crystal & symmetry & system & theory & remark & result \\
\hline
Rh & Fm-3m & kink in the step along [1-10] on the (110) surface, unreconstructed, from the vicinal (15 17 -3) surface with kinks 8.0 Å apart and terraces 10.1 Å wide & DFT (PBEsol) & - & decrease in kink formation energy upon structural relaxation 11 meV; excess broken bonds per kink over a straight step (bond length ≤ 3.20 Å) 1 \\
zinc-blende gallium phosphide & - & W$_{Ga}$ center, charge +1, spin 1, about Td symmetry, nucleus: P with 4 Ga at 2.35 to 2.37 Å, 5.94 Å from the atom with the most spin, mean of 12 alike & HSE06 hybrid DFT & the isotropic part lacks core polarization & isotropic ³¹P hyperfine coupling constant 3.54 MHz; anisotropic part of the ³¹P hyperfine tensor, (A∥ − a$_{iso}$)/2 0.68 MHz \\
reaction of Al(N(CH$_3$)$_2$)3 with Si$_2$H$_6$ in the gas phase to give AlH(N(CH$_3$)$_2$)2 and CH$_3$N(CH$_3$)SiH$_2$SiH$_3$ & - & - & ωB97X-D3(BJ) & - & S(products) − S(reactants) at 298 K and 1 bar 39.1 J/(mol K); ΔZPE_rxn -0.4 kJ/mol \\
bare Ru(0001) & - & band of the skeletal bend at Si bonded to three F and two Ru (mixed with the symmetric Ru-Si stretch of Si bonded to three F and two Ru; the higher in wavenumber of 2 such; one mode per cell) at the reacting site before the step F* + SiF3* → SiF4 (earlier: SiF4 dissociates at its bond to F), 1.0 nm² cell & r2SCAN+rVV10 & such values missed their lab check in r2SCAN+rVV10 & wave number (harmonic) 444 cm^-1 \\
wurtzite GaN & P63mc & As on N's site next to interstitial H, charge 0, spin 1/2, about Cs symmetry & HSE06 hybrid DFT & this charge is never the stable one & summed spin population Σρ(As) 0.01 electrons; summed spin population Σρ(Ga) 0.33 electrons; summed spin population Σρ(H) 0.24 electrons; summed spin population Σρ(N) 0.43 electrons \\
C & Fd-3m & Zn on C's site, charge +1, spin 3/2, about Td symmetry, nucleus: Zn with 4 C at 1.82 Å, part of the defect, 1.82 Å from the atom with the most spin & HSE06 hybrid DFT & the isotropic part lacks core polarization & ⁶⁷Zn A-tensor principal value closest to zero -51.5 MHz; principal component of A(⁶⁷Zn) with the second-largest absolute value -51.5 MHz; principal component of A(⁶⁷Zn) with the largest absolute value -51.5 MHz \\
ordered GeSe$_{0.75}$S$_{0.25}$ & P-1 & Si$_{Ge}$ center, chemically ordered alloy, 2i lattice site, coordination shell of 1 S and 2 Se with mean radius 2.53 Å & DD-RSH-CAM & - & only thermodynamically stable charge state 0.00 e \\
amorphous InGaO_x (In/Ga = 3/1) & - & O atom (bonded to 2 In and 1 Ga; 3.18 Å from the defect) at an O vacancy (charge 0; the missing O was bonded to 4 In; nearest metals In at 1.7 Å, In at 2.3 Å, In at 2.6 Å, In at 2.7 Å and Ga at 2.9 Å) & r2SCAN meta-GGA & such values missed their lab check; a learned potential made the glass; it may ionize in a larger cell & oxygen-17 quadrupolar coupling C_Q 3.75 MHz; quadrupolar asymmetry 0.17 \\
O vacancy close to the o-Hf$_{0.5}$Zr$_{0.5}$O$_2$(100)/a-SiO$_2$ heterointerface & - & depth into orthorhombic Hf$_{0.5}$Zr$_{0.5}$O$_2$ from interface 1: 5.9 Å & r2SCAN meta-GGA & one site in one model; the same calculation in HSE06 missed its lab check & E$_t$ − E$_V$ (+2/+1, o-Hf$_{0.5}$Zr$_{0.5}$O$_2$) 2.82 eV; E$_t$ − E$_V$ (+1/0, o-Hf$_{0.5}$Zr$_{0.5}$O$_2$) 3.33 eV; E$_t$ − E$_V$ (0/-1, o-Hf$_{0.5}$Zr$_{0.5}$O$_2$) 4.21 eV; E$_t$ − E$_V$ (-1/-2, o-Hf$_{0.5}$Zr$_{0.5}$O$_2$) 4.33 eV \\
the reaction Ni(PF3)* → Ni* + PF3* on Ni/Si-terminated NiSi(010) (axes b < a < c) & - & - & optB88-vdW//rev-vdW-DF2 & this method puts whole depositions too far uphill & energy change of the surface reaction, each species adsorbed on its own 0.45 eV \\
splitting of surface-bound PH$_2$ into surface-bound PH and one hydrogen adatom on the molybdenum/silicon-terminated (110) face of tetragonal MoSi$_2$ & - & - & rev-vdW-DF2 & this method missed its lab check; the saddle is mainly another motion than the bond's breaking & intrinsic activation energy of the surface step, from the adsorbed reactant 0.61 eV \\
Cu & Fm-3m & randomly placed Cl atoms on Cu sites, 5.8 per 100 lattice sites & DFT (PBEsol) & - & typical nearest-neighbour Cl–Cl separation 3.09 Å; typical separation of Cl from its nearest Cu neighbour 2.38 Å; typical nearest-neighbour Cu–Cu separation 2.47 Å \\
amorphous phase of In-Ga-Zn-O with 3:2:1 cation stoichiometry & - & O atom (bonded to 3 In and 1 Zn at 2.04 to 2.23 Å), pristine, quenched model 6 & HSE06 on r2SCAN geometries & such values missed their lab check; a learned potential made the glass & oxygen-17 quadrupolar coupling C_Q -2.25 MHz \\
single-silanol-terminated (101) surface of α-cristobalite SiO$_2$ with a hydroxyl density of 4.9 nm⁻² & - & etch step (*NH)(*O)2SiF + HCl(g) → (*NH)(*O)SiClF + *OH (HCl breaking the Si-O back bond; NH in place of one of the site's O neighbours), cell area 1.63 nm² & HSE06-D3(BJ)//r2SCAN+rVV10 & - & theoretical energy gap E$_g$ of the thin slab with its surface states prior to the reaction 6.92 eV; energy of the highest occupied state of the initial slab, referenced to vacuum -8.23 eV; E$_{LUMO}$ − E$_{vac}$ of the slab before reaction -1.31 eV; theoretical band gap of the thin slab at the transition state, including surface states 6.71 eV; theoretical bandgap of the thin slab with surface states in the adsorbed-product configuration 7.52 eV \\
periclase (magnesium oxide) & - & nearest-neighbor Na$_{Mg}$–Na$_{Mg}$ pair, charge -1, spin 1/2, about C2v symmetry, nucleus: Mg with 6 O at 2.03 to 2.12 Å, 2.05 Å from the atom with the most spin, mean of 2 alike & HSE06 hybrid DFT & HSE06, which gave the structure, may spread the hole too far; the isotropic part lacks core polarization & ²⁵Mg principal hyperfine coupling constant of smallest magnitude 3.97 MHz; ²⁵Mg A-tensor eigenvalue ranked second by absolute value 5.50 MHz; magnesium-25 hyperfine interaction along the principal axis of strongest coupling 5.53 MHz \\
wurtzite aluminum nitride & - & nearest-neighbor Hf$_{Al}$–Hf$_{Al}$ pair, charge -1, spin 1/2, about Cs symmetry, nucleus: Hf with 5 N at 2.04 to 2.93 Å, part of the defect and with the most spin, mean of 2 alike & DD-PBE0 on HSE06 geometries & hardly checked against measurements for such a metal; the orbital term is left out, and may be large; the isotropic part lacks core polarization & isotropic component of the ¹⁷⁷Hf hyperfine tensor 1.73 MHz; ¹⁷⁷Hf dipolar HFC A$_{dip}$ (A∥ = A$_{iso}$ + 2A_dip) -6.87 MHz \\